{"compound": "amorphous HfO2 with 6.7 OH per nm²", "system": "reaction [C4H7O2]* + HfCl4 → Cl* + [C4H7O2]HfCl3* at a full inhibitor layer of butanoic acid (bound by nPrCOOH + OH* → C4H7O2* + H2O; 5.0 per nm²), 1.19 nm² cell, gas at 10 Pa", "method": "transition-state theory on ωB97M-V//r²SCAN+rVV10", "remark": "not checked against measurements; a higher saddle may lie on the way; an unconfirmed saddle; in the adsorbed product the ligand only bridges to the surface; one patch of a glass that a learned potential made; the product can fall back, so it assumes a further step that takes 1 s; with estimated vibrations", "log10 of the site-normalised net rate (s⁻¹) at 150 °C, parallel reactions not considered": -9.7, "log10 of the site-normalised net rate (s⁻¹) at 250 °C, parallel reactions not considered": -10.4, "log10 of the site-normalised net rate (s⁻¹) at 350 °C, parallel reactions not considered": -10.9}